First-principles data

Compound & Space group & Theory & Result \\
\hline
Pr4Si3S12 & R3c, #161 & r2SCAN shifted to the HSE06 gap & n(0) 2.46; high-frequency dielectric constant 6.06; refractive index at 589 nm 2.59; zero-frequency electronic birefringence Δn(0) 0.009; refractive-index anisotropy at 589 nm 0.008; Abbe value 15 \\
CrBe2TlF8 & R-3, #148 & r2SCAN+U shifted to the HSE06 gap & n(0) 1.54; high-frequency dielectric constant 2.38; refractive index at 589 nm 1.56; zero-frequency electronic birefringence Δn(0) 0.002; refractive-index anisotropy at 589 nm 0.002; Abbe value 49 \\
YNa2KBr6 & R3, #146 & r2SCAN+rVV10 shifted to the HSE06 gap & n(0) 1.72; high-frequency dielectric constant 2.94; refractive index at 589 nm 1.75; zero-frequency electronic birefringence Δn(0) 0.002; refractive-index anisotropy at 589 nm 0.002; Abbe value 33 \\
cubic Li3Bi & Fm-3m & r2SCAN shifted to the HSE06 gap & n(0) 3.31; high-frequency dielectric constant 11.0; refractive index at 589 nm 4.25; direct-transition absorption onset at α = 1 × 10⁴ cm⁻¹ 1.63 eV; computed absorption edge offset above E_g 0.83 eV; direct-transition absorption onset at α = 10 × 10⁴ cm⁻¹ 2.29 eV \\
TiMgKCl6 & C2/c, #15 & r2SCAN+U+rVV10 shifted to the HSE06 gap & n(0) 1.70; high-frequency dielectric constant 2.90; refractive index at 589 nm 1.74; zero-frequency electronic birefringence Δn(0) 0.020; refractive-index anisotropy at 589 nm 0.024; Abbe value 29 \\
SmPm2K3O6 & C2/m, #12 & r2SCAN shifted to the HSE06 gap & n(0) 1.83; high-frequency dielectric constant 3.36; refractive index at 589 nm 1.86; zero-frequency electronic birefringence Δn(0) 0.087; refractive-index anisotropy at 589 nm 0.095; Abbe value 38 \\
Cu2PuCl8 & P-1 & r2SCAN+rVV10 shifted to the HSE06 gap & n(0) 2.05; high-frequency dielectric constant 4.19; refractive index at 589 nm 2.24; zero-frequency electronic birefringence Δn(0) 0.326; refractive-index anisotropy at 589 nm 0.490; direct-transition absorption onset at α = 1 × 10⁴ cm⁻¹ 2.31 eV \\
CeOF2 & P4/mmm & r2SCAN shifted to the HSE06 gap & n(0) 1.65; high-frequency dielectric constant 2.72; refractive index at 589 nm 1.69; zero-frequency electronic birefringence Δn(0) 0.461; refractive-index anisotropy at 589 nm 0.512; Abbe value 25 \\
NiSbO9P2 & Pnma, #62 & r2SCAN+U shifted to the HSE06 gap & n(0) 1.86; high-frequency dielectric constant 3.45; refractive index at 589 nm 2.02; zero-frequency electronic birefringence Δn(0) 0.238; refractive-index anisotropy at 589 nm 0.389; direct-transition absorption onset at α = 1 × 10⁴ cm⁻¹ 2.44 eV \\
Sn2Pt2VSc & Pmn21, #31 & r2SCAN shifted to the HSE06 gap & n(0) 5.79; high-frequency dielectric constant 33.5; refractive index at 589 nm 3.81; zero-frequency electronic birefringence Δn(0) 0.338; refractive-index anisotropy at 589 nm 0.641; direct-transition absorption onset at α = 1 × 10⁴ cm⁻¹ 0.40 eV \\
CrBrCl & Cm, #8 & r2SCAN+U+rVV10 shifted to the HSE06 gap & n(0) 1.88; high-frequency dielectric constant 3.54; refractive index at 589 nm 1.92; zero-frequency electronic birefringence Δn(0) 0.154; refractive-index anisotropy at 589 nm 0.170; Abbe value 30 \\
NbTaTh2N6 & P21/c, #14 & r2SCAN shifted to the HSE06 gap & n(0) 3.36; high-frequency dielectric constant 11.3; refractive index at 589 nm 3.95; zero-frequency electronic birefringence Δn(0) 0.023; refractive-index anisotropy at 589 nm 0.609; direct-transition absorption onset at α = 1 × 10⁴ cm⁻¹ 1.50 eV \\